Q: What does r²SCANh give for Cu16B15PSe16S16 in P1, no. 1?
A: The calculated VBM–CBM gap is 1.5 eV.